CuLiO [#139]
functional: HSE06 hybrid DFT
theoretical energy band gap: 2.3 eV

In3La2Pt4Si [#115]
functional: r2SCAN meta-GGA
Drude plasma frequency: 4.11 eV
root mean square (RMS) electron velocity on the Fermi surface: 4.97 ×10⁵ m/s
ρλ: 15.1 ×10⁻¹⁶ Ω m²
minimum unscreened plasma frequency: 2.95 eV
maximum plasma frequency: 4.58 eV
resistivity–mean free path product along the best axis: 12.0 ×10⁻¹⁶ Ω m²

LiBaGaN2 [C2/m]
functional: r2SCAN meta-GGA
theoretical min. direct gap: 1.25 eV

Eu2NbVO6 [P21/c]
functional: HSE06 hybrid DFT
maximum absolute site-projected moment within Eu spheres: 6.66 μB
maximum absolute site-projected moment within V spheres: 1.62 μB

Ba5Ga5In [#187]
functional: r2SCAN meta-GGA
mean atoms-in-molecules (AIM) basin volume for Ba: 32.0 Å^3
mean atoms-in-molecules (AIM) basin volume for In: 61.9 Å^3
mean atoms-in-molecules (AIM) basin volume for Ga: 26.8 Å^3

GaPd5Y6 [#65]
functional: r2SCAN meta-GGA
DOS at the Fermi level: 0.64 per eV per atom

Ag8Ca3Pd [#160]
functional: r2SCAN meta-GGA
volume: 21 Å3/atom

Na2NpPb3Se6 [#12]
functional: r2SCAN+rVV10
m_e* at 6° from c: 4.4 mₑ
electron effective mass along b: 5.8 mₑ
electron effective mass m* along a direction tilted 6° from the reciprocal axis a*: 11 mₑ

AsSe5Ti4 [#12]
functional: r2SCAN meta-GGA
maximum sphere-projected spin moment: 0.21 μB

Pt9SnZr2 [#123]
functional: r2SCAN meta-GGA
DOS at the Fermi level: 0.18 per eV per atom

Cl2F2FeK2 [#12]
functional: r2SCAN+U
minimum Fe–F interatomic distance: 1.92 angstrom
minimum K–F interatomic distance: 2.56 angstrom
minimum Fe–Cl interatomic distance: 2.64 angstrom

Ge4La2Ni3Sc [#115]
functional: r2SCAN meta-GGA
absorptive part of the interband relative permittivity at 0.5 eV: 50
absorptive part of the interband relative permittivity at 0.75 eV: 23
absorptive part of the interband relative permittivity at 1 eV: 20
absorptive part of the interband relative permittivity at 1.25 eV: 24
absorptive part of the interband relative permittivity at 1.5 eV: 21
absorptive part of the interband relative permittivity at 2 eV: 14

CrNbTa4 [#123]
functional: r2SCAN meta-GGA
d ln M/d ln V: 7.01
modulus of hydrostatic compression: 193 GPa

Ca2O4Ti [#70]
functional: r2SCAN meta-GGA
mean atoms-in-molecules (AIM) basin volume for Ca: 12.6 Å^3
mean atoms-in-molecules (AIM) basin volume for Ti: 8.3 Å^3
mean atoms-in-molecules (AIM) basin volume for O: 16.7 Å^3

HgLiNaTe2 [#12]
functional: r2SCAN+rVV10 shifted to the HSE06 gap
long-wavelength limit of the optical refractive index n_∞: 2.71
ε_inf: 7.33
index of refraction n for 589 nm light: 3.34
Δn(λ → ∞): 0.191
birefringence Δn at 589 nm: 0.545
direct absorption onset at α = 1 μm⁻¹: 1.64 eV

CaFMgO4P [#15]
functional: r2SCAN meta-GGA
first-order pressure coefficient of the electronic gap: 73.2 meV/GPa
theoretical dE_g/d ln V: -7.29 eV
theoretical a_V (lowest direct gap): -7.29 eV
modulus of hydrostatic compression: 99.7 GPa